We ran PET-OMat-S (machine-learned potential) on Rh2NbZr2 in Immm and found that its average volume per atom is 19.1 Å³/atom.
When ZrAu3NaTe4 in P-42m (ε_biax = -2.4% in the (100) plane) is calculated with r²SCAN+SOC, the average volume per atom is 29.7 Å³/atom.
We ran PET-MAD-S 1.6+D3(BJ) (machine-learned potential) on GeSbSe in C2/m and found that its average volume per atom is 27.9 Å³/atom.
We ran SevenNet-l3i5 (machine-learned potential) on HfSi3O8 in C2/m and found that its average volume per atom is 9.1 Å³/atom.
When In8Al2P8BiSb in Pm (ε_biax = -1% in the (010) plane) is calculated with DFT (r2SCAN), the average volume per atom is 26.3 Å³/atom.
When Al2NiRu in P4/mmm (ε_biax = +2% in the (100) plane) is calculated with DFT (r2SCAN), the average volume per atom is 12.8 Å³/atom.
We ran MACE-MPA-0 (machine-learned potential) on NbPbBaNaO6 in F-43m and found that its average volume per atom is 14.8 Å³/atom.
When ZnCdBeSe3 in Imm2 (-2.4% strain applied along the [010] axis) is calculated with MACE-MPA-0 (machine-learned potential), the average volume per atom is 23.0 Å³/atom.